Simulation summary

crystal	method	remark	result
Fddd TiSi<sub>2</sub>(001) on a P4/nmm LaOF(101) substrate	r²SCAN+rVV10	-	shortest distance across the interface 1.91 angstrom; interfacial dipole shift 0.78 eV
crystalline Rh<sub>3</sub>Zr electrode on a-Al<sub>2</sub>O<sub>3</sub>, with 2 interfacial O atoms per nm²	DFT (r2SCAN)	a learned potential made the glass	vacuum WF of the gate electrode with the dielectric removed 4.331 eV; W<sub>sep</sub> (unrelaxed) 2.742 J/m²
C2/c Bi<sub>2</sub>Se<sub>3</sub>O<sub>10</sub>(100)/Pnma SrCaGe(001)	r²SCAN+rVV10 with HSE06 band edges	-	hole barrier from Bi<sub>2</sub>Se<sub>3</sub>O<sub>10</sub> into SrCaGe -3.49 eV
Hf<sub>2</sub>Si on a SiGe(001) substrate	r²SCAN with HSE06 band edges	-	n-type Schottky barrier 0.53 eV; p-type Schottky barrier 0.50 eV